DFT results

r²SCAN run on Ir3Ge7-type molybdenum antimonide finished: shear modulus = 57 GPa, Young's modulus = 146 GPa
r²SCAN run on Ce2Sb [I4/mmm] finished: density = 7.15 g/cm³, energy above competing phases = -19 meV/atom, cohesive energy = 4.49 eV/atom, states at Fermi level = 1.36 per eV per atom
HSE06 run on MoZrN2 [P6_3/mmc, #194], temperature: 300 (remark: without scattering by electrons; metallic, and in good metals electrons carry most of the heat; the lattice part leaves out scattering by electrons, so may be too high) finished: lattice thermal conductivity in its best direction at 300 K by the Boltzmann equation in HSE06 = 46.57 W/(m K), mean lattice thermal conductivity with one isotope of each element at 300 K by the Boltzmann equation in HSE06 = 46.92 W/(m K), lattice thermal conductivity along a at 300 K by the Boltzmann equation in HSE06 = 46.57 W/(m K), lattice thermal conductivity along b at 300 K by the Boltzmann equation in HSE06 = 46.57 W/(m K), lattice thermal conductivity along c at 300 K by the Boltzmann equation in HSE06 = 15.20 W/(m K)
r²SCAN run on Cu8Sc3Li [R3m, #160] finished: magnetic moment = 0.00 μB per atom
Boltzmann equation in r²SCAN run on Y4Al2O [I4/mmm] finished: mean width of the phonons, as a share of their frequency, at 300 K by the Boltzmann equation in r2SCAN = 8.43 %
r²SCAN+U run on beta-lanthanum scandium borate, temperature: 300 finished: lattice thermal conductivity in its best direction at 300 K by the Boltzmann equation in r2SCAN+U = 2.84 W/(m K), mean lattice thermal conductivity with one isotope of each element at 300 K by the Boltzmann equation in r2SCAN+U = 2.84 W/(m K), share of the heat-carrying phonons' scattering that is by four-phonon collisions at 300 K by the Boltzmann equation in r2SCAN+U = 27.5 %, free path beyond which half of the heat is carried at 300 K by the Boltzmann equation in r2SCAN+U = 5.0 nm, lattice thermal conductivity along a at 300 K by the Boltzmann equation in r2SCAN+U = 2.84 W/(m K), lattice thermal conductivity along b at 300 K by the Boltzmann equation in r2SCAN+U = 2.84 W/(m K); vs expt.: LaSc3(BO3)4 (monoclinic, C2/c): thermal conductivity = 3.2 W/(m K) (single crystal, 300 K, undoped)
r²SCAN+U run on FeCuAg2O4 [C2/m, #12] finished: volume = 12.4 Å³ per atom
r²SCAN run on ThTi2O6 [C2/m] finished: lattice thermal conductivity in its best direction at 300 K by the Boltzmann equation in r2SCAN = 5.28 W/(m K)